Computed values

clean NiAl(110) slab, surface Ni atom (bonded to 6 Al and 4 Ni, and to C of the adsorbate; 0.1 Å below the adsorbate-free surface's top heavy atom; one of 2 alike) beside intact adsorbed CH3, adsorbate coverage of 1.08 per nm² by PBEsol ΔSCF on r²SCAN+rVV10 geometries (remark: its lab check passed, but had no case like this) -> binding energy E$_b$ of the nickel 2p3/2 level with respect to the Fermi energy after calibration to one experimental line 852.57 eV, Ni 2p3/2 relative binding energy (substrate line set to zero) -0.30 eV
aqueous cleavage of the Si-O bond of Si(C2H5)(OH)2-OSiH3 (a cluster model of a low-k film or a silane's monolayer) by H3PO4, plus 3 explicit H2O, etchant conc. 1 M, proceeding associatively by PBE0-D3(BJ)/SMD//B3LYP-D4 (remark: this method missed its lab check) -> G(reactant complex) − G(separated reactants) at 25 °C 12.7 kJ/mol, G(TS1) − G(separated reactants) for Si–O bond formation with H transfer at 25 °C 75.4 kJ/mol, Gibbs energy of the addition intermediate at 25 °C measured from the isolated reactants 57.6 kJ/mol, Gibbs energy change from the separated reactants to transition state 2 (Si–O bond scission accompanied by 3 hydrogen transfers) at 25 °C 77.5 kJ/mol, Gibbs energy ΔG of the post-reactive complex relative to the reactants at infinite separation (25 °C) 24.5 kJ/mol
InGaZnO4 (P2/m), vacancy of O next to a vacancy of O, with its cations ordered, in its lowest form at each charge by DD-r²SCAN (remark: its two charges lie on unlike sites or axes; not checked against measurements) -> (2+/0) defect level above the top of the valence band 3.44 eV, dε(+2/0)/dP, referenced to the VBM -52 meV/GPa, pressure derivative of the (+2/0) level depth below the conduction-band minimum 75 meV/GPa
Rh(cyclo[CH2CH2CHCHCH2CHCHCH])Cp adsorbed on Rh(111) by rev-vdW-DF2 (remark: a bond is so stretched that an adsorbate may be little more than its pieces) -> d$_{min}$(Rh_ads-Rh_surf) 2.50 angstrom, nearest surface Rh distance from adsorbate C 2.08 angstrom, longest C-C bond length in the adsorbate 1.56 angstrom, max. Rh-C bond length (adsorbate) 2.13 angstrom, rhodium–hydrogen bond length in the adsorbate 1.96 angstrom, carbon–hydrogen bond length in the adsorbate 1.14 angstrom
Os (P63/mmc), I3 (T2) stacking fault on (0001) by DFT-r2SCAN (remark: not checked against measurements) -> planar fault energy 996 mJ/m², unrelaxed fault energy 1099 mJ/m²
H$_3$PO$_4$-promoted hydrolytic cleavage of the Si–N bond of Si(OSiH$_3$)$_2$(NH$_2$)-NHSiH$_3$ (a cluster representing silicon oxynitride) in water, plus 3 explicit H2O, etchant conc. 1 M, proceeding associatively by B3LYP-D4/C-PCM (remark: this method missed its lab check; probably overstates the barrier, as another protonated group would leave first; ωB97M-V's Si-N barriers are far below those from measured etch rates) -> increase in Gibbs energy at 25 °C across the pair of points setting the barrier in ωB97M-V 28.8 kJ/mol
B-substituted wurtzite Al$_{0.67}$Sc$_{0.33}$N (16.7% cation-site substitution), (0001) film, +1% epitaxial strain, one Al$_{24}$Sc$_{16}$B$_8$N$_{48}$ SQS supercell by DFT (LDA) (remark: not checked against measurements) -> piezoelectrically stiffened longitudinal sound velocity along the c axis 8.08 km s⁻¹
amorphous In-Ga-Zn-O (In:Ga:Zn = 1:1:2), Ga atom (bonded to 4 O; 2.39 Å from the defect) at interstitial H (charge -1; as a hydroxyl; nearest metals Ga at 2.4 Å, In at 2.6 Å, Zn at 2.9 Å, Ga at 3.1 Å and Ga at 3.3 Å) by DFT-r2SCAN (remark: such values missed their lab check; a learned potential made the glass; metals trap two of the electrons, and in HSE06 such forms are almost never as stable as charge +1; includes a lasting rearrangement of the glass; the sign means little, as η is near 1) -> ⁷¹Ga C_Q 19.1 MHz, asymmetry η$_Q$ of the quadrupole coupling tensor 0.93
reaction Mo(PhMe)2(g) + 7 N2H4(g) → Mo(s) + 14 HCN(g) + 15 H2(g) by CCSD(T) with measured sublimation enthalpies -> Δ$_r$H(298 K) 9.37 eV
amorphous In-Ga-Zn-O (In:Ga:Zn = 1:1:4), O atom (bonded to 1 In and 3 Zn; 3.32 Å from the defect) at interstitial H (charge -1; as a hydroxyl; nearest metals Zn at 2.3 Å, In at 2.6 Å, Ga at 2.7 Å, In at 2.8 Å and Ga at 2.8 Å) by HSE06 on r²SCAN geometries (remark: such values missed their lab check; a learned potential made the glass; it may ionize in a larger cell; metals trap two of the electrons, and in HSE06 such forms are almost never as stable as charge +1) -> ¹⁷O quadrupole coupling constant (C_Q) -2.89 MHz
bare Ru(0001), dicarbonyl(cyclopentadienyl)cobalt adsorbed on a full inhibitor layer of aniline (bound by aniline → C6H6N* + ½ H2; 1.9 per nm²), 1.57 nm² cell by transition-state theory on rev-vdW-DF2//r²SCAN+rVV10 (remark: not checked against measurements; with estimated vibrations) -> activation energy for molecular desorption from the Arrhenius equation at 250 °C 2.82 eV, base-10 logarithm of the rate constant for desorption of the intact molecule in s⁻¹ at 150 °C -15.0, base-10 logarithm of the rate constant for desorption of the intact molecule in s⁻¹ at 250 °C -8.6, base-10 logarithm of the rate constant for desorption of the intact molecule in s⁻¹ at 350 °C -4.2
gaseous GaH(NH2)2⁻, doublet, anion of: diamidohydridogallium by ωB97X-D3(BJ) (remark: the ion is at best metastable) -> central atom–ligand distance d(Ga–H) 1.620 angstrom, central atom–ligand distance d(Ga–N) 1.932 angstrom, minimum H-Ga-N angle 110 °, largest angle subtended at Ga by H and N 114 °, bond angle ∠(N–Ga–N) 107 °